First-principles data

According to DFT-HSE06, Hf₅Co [P4/mmm] has a formation energy of 0.1 eV per atom.

According to DFT-r2SCAN, FeRu₃Pt₈ [C2/m] (remark: not the ground state; doubtful) has a volume of 15 Å³ per atom.

At the BLYP level, yttrium dialuminide [P6/mmm] shows a density of states within about 0.2 eV of the Fermi level of 0.461 states/eV per atom and a mean Fermi velocity of 5.584 10⁵ m/s.

At the DFT-PBEsol level, TiRhPt [P6₃/mmc] shows a phonon-limited resistivity at 300 K of 43 μΩ cm.